Calculated properties

Compound & Space group & Case & Method & Electronic density of states near the Fermi level (within about 0.2 eV) [states/eV per atom] \\
\hline
tantalum tungsten molybdenum carbide (TaW2Mo2C5) & P3m1, trigonal & pressure: 6 GPa & r2SCAN meta-GGA & 0.257 \\